Within r2SCAN on HSE06 geometries, V_{Al} in theta-Al2O3 (C2/m) (charge 0, spin 3/2, on the Al site with 4 O at a mean 1.77 Å, about C2 symmetry, nucleus: Al with 4 O at 1.75 to 1.79 Å, 3.4 Å from the atom with the most spin, mean of 2 alike) (remark: the ground state is unsure; the isotropic part lacks core polarization) is found to have an a_iso(²⁷Al) of -5.31 MHz and a ²⁷Al anisotropic hyperfine constant b (A∥ = a + 2b) of -0.22 MHz.
Within PBEsol on HSE06 geometries, B_{Al} in 2H-AlN (charge +1, spin 1/2, about Cs symmetry, nucleus: Al with 4 N at 1.87 to 1.90 Å, 1.9 Å from the atom with the most spin) (remark: the isotropic part lacks core polarization) is found to have an a_iso(²⁷Al) of -21.2 MHz and a ²⁷Al anisotropic hyperfine constant b (A∥ = a + 2b) of 1.12 MHz.